First-principles data

When dicobalt hexacarbonyl tert-butylacetylene adsorbed on bare Ti(0001) (coverage 0.84 per nm², reacted: 1 of its Co on 3 Ti, 1 of its O on 1 Ti, 5 of its C on 3 Ti, 4 of its O on 3 Ti, 1 of its Co on 2 Ti, rearranged, and in the adsorbate 1 Co-Co bond opened and 1 C-C and 1 Co-C bonds formed) is calculated with r2SCAN+rVV10 (remark: this method missed its lab check; the slab's magnetism is unchecked; the slab's magnetism is probably much exaggerated; other products may be lower), the reactive adsorption energy from the gas (negative if exothermic) is -15.09 eV.

When trisilylamine adsorbed on bare monoclinic HfO2(001) (coverage 0.95 per nm², reacted: split into Si3NH8 (on Hf and O) and H (on Hf), 1 Si-H bond opened) is calculated with RPBE-D3//r2SCAN+rVV10 (remark: not checked against measurements; the surface is metastable, as it has a lower form; other products may be lower), the reactive adsorption energy from the gas (negative if exothermic) is -1.91 eV.

We ran HSE06-D3//r2SCAN+rVV10 on OH adsorbed on GaN(10-10), with one OH on each top Ga and one H on each top N (coverage 1.01 per nm², reacted: OH2 (with H from the surface, unbound)) (remark: not checked against measurements; other products may be lower) and found that its reactive adsorption energy from the gas (negative if exothermic) is -0.91 eV.

We ran rev-vdW-DF2//r2SCAN+rVV10 on BCl3 adsorbed on hydroxylated α-Al2O3(0001), with 5.1 terminal OH and 5.1 bridging OH per nm² (coverage 0.73 per nm², reacted: split into BCl2 (on O) and Cl (on Al), 1 B-Cl bond opened) (remark: not checked against measurements; other products may be lower) and found that its reactive adsorption energy from the gas (negative if exothermic) is -2.02 eV.